{"compound": "V_O near the a-HfO2/a-InGaZn4O7 interface", "system": "2.9 Å into the amorphous InGaZn4O7 from interface 2, total charge 0, reaction: the O vacancy + H2 → 2 H on its cations", "method": "r²SCAN+rVV10 + transition-state theory with a kT/h prefactor", "remark": "one path at one site in one model; not checked against measurements", "log10 of the ZPE-corrected reverse rate constant in s⁻¹ at 125 °C": -4.1, "log10 of the ZPE-corrected reverse rate constant in s⁻¹ at 400 °C": 3.1}
{"compound": "neutral Re atom interacting with a neutral Bi atom in vacuum", "system": "zero of energy at infinitely separated atoms, lowest electronic state obtained", "method": "scalar-relativistic CCSD(T)", "remark": "not checked against measurements; lacks spin-orbit coupling, which matters here", "potential energy of interaction with the atoms 2 Å apart [eV]": 3.379, "potential energy of interaction with the atoms 2.2 Å apart [eV]": -0.002, "potential energy of interaction with the atoms 2.4 Å apart [eV]": -1.046}
{"compound": "amorphous SiO2 with an OH coverage of 4.1 nm⁻²", "system": "etch step (*O)SiF3 + HCl(g) → *OH + SiClF3(g) (HCl breaking the last Si-O back bond; once the site has reacted with 2 HF), Si site with initial d(Si–F) = 1.56, 1.57, 1.57 Å and d(Si–O) = 1.60 Å, 1.45 nm² supercell", "method": "RPBE//r²SCAN+rVV10", "remark": "not checked against measurements; one patch of a glass that a learned potential made; one site of one small amorphous model; the surface is metastable, as it has a lower form", "adsorption energy of the reactant in the initial state, negative when bound [eV]": -0.04, "overall reaction energy, separated reactants to separated products [eV]": 0.07, "energy of reaction at the most favorable site found, from isolated reactants to desorbed products [eV]": -0.01, "energy of reaction from the isolated reactants to the adsorbed products, without desorption [eV]": 0.13}
{"compound": "a-InGaZnO (In:Ga:Zn = 1:4:1)", "system": "O atom (bonded to 3 Ga and 1 Zn; 3.06 Å from the defect) at interstitial H (charge +1; as a hydroxyl; nearest metals Ga at 2.5 Å, In at 2.7 Å, Ga at 2.8 Å, In at 3.1 Å and Ga at 3.2 Å)", "method": "DFT (r2SCAN)", "remark": "not checked against measurements; a learned potential made the glass; without the cell's charged background, about 0.2 eV higher per unit of positive charge; with the core hole its sign may differ", "O 1s XPS binding energy shift (initial-state approximation) referenced to the mean of all O sites in the defect-free film [eV]": 1.40, "initial-state ΔBE(O 1s) vs. the same atom without the defect [eV]": 0.08}
{"compound": "bare Cu(111)", "system": "Si atom (in CH3Cl2Si; bonded to C and 2 Cl, and to Cu of the surface) of reacted SiMeCl3 (split into CH3Cl2Si (on Cu) and Cl (on Cu)), coverage 1.14 per nm²", "method": "r²SCAN on r²SCAN+rVV10 geometries", "remark": "other products may be lower", "Q_Bader of Si (ground state) [e]": 2.03, "q_Bader(Si) with the core hole (hole charge included) [e]": 1.26, "increase in the adsorbate's Bader electron population with the core hole (an overestimate of the charge transfer)": 0.96}
{"compound": "thermal ALD of Ni2Si on Ni-terminated δ-Ni2Si(100) (axes b < a < c) from NiCp2, then Si2Cl6, then H2", "system": "doses: 10 Pa for 2 s then 100 Pa for 10 s then 100 Pa for 10 s, with 5 s purges", "method": "a mean-field microkinetic model on r²SCAN+rVV10//rev-vdW-DF2 (worse than guessing on published processes)", "remark": "this model missed its lab check; the model has no sink for the precursor's carbon, so any that stays limits growth; self-limited growth", "net growth per cycle of nickel at a deposition temperature of 200 °C [atoms/nm²]": 0.93, "net growth per cycle of silicon at a deposition temperature of 200 °C [atoms/nm²]": 0.46, "net growth per cycle of nickel at a deposition temperature of 300 °C [atoms/nm²]": 0.80, "net growth per cycle of silicon at a deposition temperature of 300 °C [atoms/nm²]": 0.40, "net growth per cycle of nickel at a deposition temperature of 400 °C [atoms/nm²]": 2.3, "net growth per cycle of silicon at a deposition temperature of 400 °C [atoms/nm²]": 1.2}
{"compound": "germanium-doped tetragonal-phase ZrO2 (P42/nmc), doping level 12.5% of cation sites", "system": "fully relaxed, single Zr28Ge4O64 SQS", "method": "HSE06 on r²SCAN+rVV10 geometries", "remark": "not checked against measurements; the tetragonal cell is distorted, and is tetragonal only on average", "theoretical bandgap energy (counting any defect levels) [eV]": 5.3}
{"compound": "gaseous Cu(OAc)⁺", "system": "doublet, cation of: (acetato)copper", "method": "ωB97X-D3(BJ)", "Hirshfeld partial charge on copper [e]": 0.92, "Hirshfeld charge on the acetato ligand [e]": 0.08, "spin population (Hirshfeld) of the copper atom": 0.44, "Hirshfeld spin population on the acetato ligand": 0.56}
{"compound": "GeH4 adsorbed on the clean, buckled-dimer Si(100)-p(2×2) surface", "system": "molecular adsorption, coverage 0.85 nm⁻²", "method": "r²SCAN+rVV10", "remark": "this method missed its lab check; at best metastable, as a reacted form is lower in r2SCAN+rVV10", "adsorption energy E_ads (negative = exothermic) [eV]": -0.48}
{"compound": "CaF2", "space_group": "Fm-3m", "system": "interstitial W, in the growth that favours it most, with chemical potentials relative to the elements of 0 eV for W", "method": "r²SCAN with HSE06 band edges", "remark": "a lower state may be missing; not checked against measurements", "energy of formation for net charge +1 with the electron chemical potential at the VBM [eV]": 3.77, "energy of formation for net charge 0 with the electron chemical potential at the VBM [eV]": 11.24}
{"compound": "a-InGaZnO4 obtained at a quenching rate of 270 K ps⁻¹", "system": "Ga atom (bonded to 4 O at 1.81 to 1.89 Å), defect-free quenched configuration #3", "method": "DFT (r2SCAN)", "remark": "such values missed their lab check; a learned potential made the glass", "⁷¹Ga C_Q [MHz]": 14.8, "asymmetry parameter η of the electric field gradient tensor": 0.66}
{"compound": "hydroxylated monoclinic HfO2(001), with 7.6 bridging OH per nm²", "system": "band of the bend of OH bonded to two Hf (mixed with the bend of OH bonded to three Hf; the 4th highest in wavenumber of 5 such; one mode per cell) at the reacting site after the step O-H* + HfCl4 → O-HfCl3* + HCl, 1.1 nm² cell", "method": "DFT (PBEsol)", "remark": "not checked against measurements; the product may have lower forms; less sure, as it couples to atoms that were held", "IIR per cell (E ⊥ surface) [km/mol]": 33}
{"compound": "removal of one bromine atom from an isolated CuClBr molecule to leave CuCl", "method": "ωB97M-V//ωB97X-D3(BJ)", "remark": "not checked against measurements; the double hybrid and the other functionals disagree", "energy required to break the bond at T = 0 K [eV]": 1.99}
{"compound": "a-InGaZnO (In:Ga:Zn = 1:3:6)", "system": "Zn atom (bonded to 4 O at 1.89 to 2.17 Å), defect-free quenched configuration #4", "method": "DFT (r2SCAN)", "remark": "such values missed their lab check; a learned potential made the glass", "nuclear quadrupole coupling constant C_Q of ⁶⁷Zn [MHz]": 36.8, "asymmetry parameter η of the electric field gradient tensor": 0.29}
{"compound": "(N_O + F) near the a-SiO2/a-InGaZnO4 interface (model 2)", "system": "within non-crystalline InGaZnO4, 1.5 Å from interface no. 1", "method": "HISS", "remark": "one site in one model; an unsure charge correction; includes a wider rearrangement of the stack; its depth differs with its charge; not checked against measurements", "energy required to remove the F atom to a free atom, with the Fermi level at the VBM of amorphous InGaZnO4 [eV]": 3.85}
{"compound": "uncharged aqueous species [MnF3(H2O)3]", "system": "quintet complex with an octahedral structure", "method": "B3LYP-D4/C-PCM with 12 explicit outer waters", "average first-shell Mn–F distance [Å]": 1.853, "average Mn–OH₂ bond length [Å]": 2.181, "number of hydrogen bonds accepted from the solute by outer-shell water molecules": 5, "number of hydrogen bonds donated to the solute by outer-shell water molecules": 5}